First-principles data

Formula, Space group, Case, Method, Remark, Result
LaSnSe(1 0 0), "I4/mmm, No. 139", 8.4-Å-thick slab, PET-OMAD-S (machine-learned potential), -, γ_surf 0.7 J m⁻²
Co2V2O7(0 1 0), "C2/m, No. 12", 8.5-Å-thick slab, HSEsol, -, valence band maximum below the vacuum level 7.2 eV
BaZn2Ga6, "P4/mmm, No. 123", -, HSE06, doubtful, density of states within about 0.4 eV of the Fermi energy 0.283 states/eV per atom
Au3AgCu2(1 0 1), "P4/mmm, No. 123", 10.9-Å-thick slab, HSE06, doubtful: it includes the strain energy of another functional's geometry, γ_surf 1.1 J m⁻²
Hf2TlC MAX phase, -, -, MS-PBEl, -, density of states within about 0.2 eV of the Fermi energy 0.253 states/eV per atom
MoVS3Se, "Cm, No. 8", "atomically thin sheet, 1L", r2SCAN+D3(BJ)+SOC, -, density of states within about 0.2 eV of the Fermi energy 0.541 states/eV per atom
CoPtNi3Al3, P4mm, "(110) surface, 10.0 Å film", BEEF-vdW, -, computed VBM–CBM gap 0.0 eV
CdSn7O8, "Pmm2, No. 25", "neutral O monovacancy (V_O) (site 2 of 5), 32 atoms/cell", r2SCAN+rVV10, "doubtful: the average over energy may be far from the value at the Fermi level itself, and can even change the other way", density of states within about 0.4 eV of the Fermi energy 0.071 states/eV per atom